{"formula": "bare amorphous Al2O3", "case": "reaction Al* + 3 HCl(g) + 2 CO(g) → Al vacancy holding 3 H + AlCl3(CO)2(g) at a top Al atom (originally bonded to 3 O), 1.11 nm² cell", "xc": "HSE06-D3(BJ)//r2SCAN+rVV10", "remark": "not checked against measurements; one patch of a glass that a learned potential made", "net reaction energy per atom removed [eV]": -2.92}